| crystal | system | functional | remark | result |
|---|---|---|---|---|
| reaction MoCl* → Mo* + Cl* on Mo(321) precovered with 7.2 Cl per nm² | in-plane cell area 1.11 nm² | harmonic transition-state theory on optB88-vdW//rev-vdW-DF2 | the same calculation in rev-vdW-DF2 missed its lab check on clean surfaces' barriers; the layer rearranges into a higher form than its reference, and a lower one may exist; an adsorbed state may be short-lived; the barrier may be far too high, as the path may not begin at the reactant's lowest pose; the saddle has no imaginary mode on a rigid slab; may be too fast, as any rise to the separated fragments isn't counted | log10(k_f/s⁻¹) at 200 °C 2.5; log10(k_f/s⁻¹) at 300 °C 4.3; log10(k_f/s⁻¹) at 400 °C 5.5 |
| CH₃NC* dissociation to CH₂NC* + H* at the (111) surface of iridium | - | harmonic transition-state theory on optB88-vdW//rev-vdW-DF2 | the same calculation in rev-vdW-DF2 missed its lab check on barriers | log10(k_f/s⁻¹) at 200 °C 2.5; log10(k_f/s⁻¹) at 300 °C 3.9; log10(k_f/s⁻¹) at 400 °C 4.8; log10 of the reverse rate coefficient in s⁻¹ per surface site at 300 °C, for unit coverages of the reacting species 6.2 |
| B–hfac bond cleavage on Ru(0001) (BOC(CF₃)(CHC(CF₃)(O))* → hfac* + B*) | hfac: hexafluoroacetylacetonate | harmonic transition-state theory on r2SCAN+rVV10//rev-vdW-DF2 | the same calculation in rev-vdW-DF2 missed its lab check on barriers; the barrier may be too low, as DFT didn't follow the whole path | log10(k_f/s⁻¹) at 200 °C 0.0; log10(k_f/s⁻¹) at 300 °C 2.2; log10(k_f/s⁻¹) at 400 °C 3.7; log10 of the reverse rate coefficient in s⁻¹ per surface site at 300 °C, for unit coverages of the reacting species 5.5 |
| COH* → CO* + H* on the Al-terminated Al₃Ta(110) surface | - | harmonic transition-state theory on optB88-vdW//rev-vdW-DF2 | the same calculation in rev-vdW-DF2 missed its lab check on barriers | log10(k_f/s⁻¹) at 200 °C 6.0; log10(k_f/s⁻¹) at 300 °C 7.3; log10(k_f/s⁻¹) at 400 °C 8.2 |
| reaction Ti(cyclo[CCHCHCHCH])* → Ti* + cyclo[CCHCHCHCH]* on Si-terminated C49-TiSi2(021) (axes a < c < b) | - | harmonic transition-state theory on RPBE//rev-vdW-DF2 | - | log10(k_f/s⁻¹) at 200 °C -7.6; log10(k_f/s⁻¹) at 300 °C -4.0; log10(k_f/s⁻¹) at 400 °C -1.4; log10 of the reverse rate coefficient in s⁻¹ per surface site at 300 °C, for unit coverages of the reacting species 9.7 |
| CH₂C(C)OH* dissociation to CHC(C)OH* + H* at the (211) surface of rhodium | - | harmonic transition-state theory on r2SCAN+rVV10//rev-vdW-DF2 | the same calculation in rev-vdW-DF2 missed its lab check on barriers; the slab's lower magnetic state isn't used | log10(k_f/s⁻¹) at 200 °C 11.6; log10(k_f/s⁻¹) at 300 °C 11.9; log10(k_f/s⁻¹) at 400 °C 12.1; log10 of the reverse rate coefficient in s⁻¹ per surface site at 300 °C, for unit coverages of the reacting species 6.4 |
| the reaction HCN* → CN* + H* on Mo/Si-terminated tetragonal MoSi2(110) | - | harmonic transition-state theory on RPBE//rev-vdW-DF2 | a much lower path may exist | log10(k_f/s⁻¹) at 200 °C -0.4; log10(k_f/s⁻¹) at 300 °C 2.2; log10(k_f/s⁻¹) at 400 °C 4.0; log10 of the reverse rate coefficient in s⁻¹ per surface site at 300 °C, for unit coverages of the reacting species 8.2; log10 of the reactive sticking probability at 300 °C -2.8 |
| the reaction CH2CCHCCH* → CH2CCH* + CHC* on Al-terminated RuAl(100) | - | harmonic transition-state theory on RPBE//rev-vdW-DF2 | - | log10(k_f/s⁻¹) at 200 °C 1.6; log10(k_f/s⁻¹) at 300 °C 3.7; log10(k_f/s⁻¹) at 400 °C 5.2; log10 of the reverse rate coefficient in s⁻¹ per surface site at 300 °C, for unit coverages of the reacting species 6.4; log10 of the reactive sticking probability at 300 °C -1.1 |
| elementary step AlHBr* → AlH* + Br* on the Al-terminated (110) surface of γ-TiAl | - | harmonic transition-state theory on r2SCAN+rVV10//rev-vdW-DF2 | the same calculation in rev-vdW-DF2 missed its lab check on barriers; the slab's lower magnetic state isn't used | log10(k_f/s⁻¹) at 200 °C 10.0; log10(k_f/s⁻¹) at 300 °C 10.5; log10(k_f/s⁻¹) at 400 °C 10.9; log10 of the reverse rate coefficient in s⁻¹ per surface site at 300 °C, for unit coverages of the reacting species 11.5 |
| bond-breaking step that turns adsorbed CH₃CH(CH₂)CH₃ into adsorbed CH₃C(CH₂)CH₃ plus hydrogen adatom on Al/Sc-terminated Al₃Sc(111) | - | harmonic transition-state theory on optB88-vdW//rev-vdW-DF2 | the same calculation in rev-vdW-DF2 missed its lab check on barriers | log10(k_f/s⁻¹) at 200 °C 7.8; log10(k_f/s⁻¹) at 300 °C 8.8; log10(k_f/s⁻¹) at 400 °C 9.5; log10 of the reverse rate coefficient in s⁻¹ per surface site at 300 °C, for unit coverages of the reacting species 7.7 |
| dissociation of adsorbed SiH₂OH into SiHOH* and H* on Si-terminated t-WSi₂(112) (tetragonal) | - | harmonic transition-state theory on optB88-vdW//rev-vdW-DF2 | the same calculation in rev-vdW-DF2 missed its lab check on barriers | log10(k_f/s⁻¹) at 200 °C 6.9; log10(k_f/s⁻¹) at 300 °C 8.0; log10(k_f/s⁻¹) at 400 °C 8.8; log10 of the reverse rate coefficient in s⁻¹ per surface site at 300 °C, for unit coverages of the reacting species 4.9 |
| bond-breaking step that turns adsorbed CH₂CHCH into adsorbed CH₂CCH plus hydrogen adatom on Al/Rh-terminated RhAl(110) | - | harmonic transition-state theory on rev-vdW-DF2 | this method missed its lab check on barriers | log10(k_f/s⁻¹) at 200 °C 5.6; log10(k_f/s⁻¹) at 300 °C 6.9; log10(k_f/s⁻¹) at 400 °C 7.9; log10 of the reverse rate coefficient in s⁻¹ per surface site at 300 °C, for unit coverages of the reacting species 2.0 |
| the reaction HCO* → CH* + O* on Si-terminated MnP-type RhSi(011) (axes b < a < c) | - | harmonic transition-state theory on optB88-vdW//rev-vdW-DF2 | the same calculation in rev-vdW-DF2 missed its lab check on barriers | log10(k_f/s⁻¹) at 200 °C 1.3; log10(k_f/s⁻¹) at 300 °C 3.4; log10(k_f/s⁻¹) at 400 °C 4.9; log10 of the reverse rate coefficient in s⁻¹ per surface site at 300 °C, for unit coverages of the reacting species 8.6 |